{"compound": "Mg2CuScS4", "space_group": "Amm2", "method": "r2SCAN", "atomic volume [Å³/atom]": 21.9}
{"compound": "Cu3N", "space_group": "Pm-3m", "method": "PET-OMat-S (machine-learned potential)", "polycrystalline shear modulus in the Voigt-Reuss-Hill approximation [GPa]": 38.56, "modulus of elasticity (Hill average) [GPa]": 104.7, "stiffness matrix element C11 [GPa]": 257.5, "stiffness matrix element C12 [GPa]": 55.17, "stiffness matrix element C44 [GPa]": 17.50, "ν (Hill average)": 0.358}
{"compound": "monoclinic Sr₂Cu₂HfSe₅", "space_group": "#12", "method": "WC", "remark": "doubtful: the gap is so narrow that the bands may be crossed or inverted", "calculated Eg^dir [eV]": 0.317}
{"compound": "Al2ZnSnN4", "space_group": "Pm", "system": "on the lattice of Sc2ZnSnN4", "method": "HSE06", "calculated E_gap [eV]": 1.68}